HISS gives the (110) facet of Al2Ni3Zn (space group P4/mmm, tetragonal) (4.1-Å-thick slab) a density of states within about 0.2 eV of the Fermi level of 0.392 states/eV per atom.